First-principles data

When an O vacancy with 2 La in place of 2 Hf beside it near the interface of amorphous HfO2 on monolayer WS2 (1.1 Å deep in a-HfO2, measured from interface 1) is calculated with r2SCAN+rVV10 (remark: one site in one model; a metastable level in HSE06; a nearby site is lower; a lower state of another sort isn't counted; involves a charge at which the stack's own anions bond to each other; the same calculation in HSE06 missed its lab check), the transition level above valence band of monolayer WS2 (+2/+1) is 0.20 eV.